DFT results

1. Mn$_2$FeAg$_3$(001) surface in P4/nmm, tetragonal: r2SCAN meta-GGA E$_{vac}$ − E$_F$ 4.15 eV
2. ZnSc8Ti9N18 in C2/m, (100) surface: r2SCAN meta-GGA E$_{vac}$ − E$_F$ 2.50 eV
3. Ag$_2$Au(012) surface in Immm, orthorhombic: r2SCAN meta-GGA E$_{vac}$ − E$_F$ 4.44 eV
4. PrNi$_5$P$_2$(110) surface in Immm, orthorhombic, without spin polarization: r2SCAN meta-GGA E$_{vac}$ − E$_F$ 3.30 eV
5. Re$_3$C(0001) surface in R$\bar{3}$c, rhombohedral: r2SCAN meta-GGA E$_{vac}$ − E$_F$ 5.29 eV
6. Ta$_2$VRe$_2$(100) surface in Cmcm, orthorhombic: r2SCAN meta-GGA E$_{vac}$ − E$_F$ 4.74 eV
7. ScMgB4 in P6/mmm, (10-13) surface: r2SCAN meta-GGA E$_{vac}$ − E$_F$ 3.60 eV
8. DyGaSn in Cmcm, (111) surface: r2SCAN meta-GGA E$_{vac}$ − E$_F$ 3.84 eV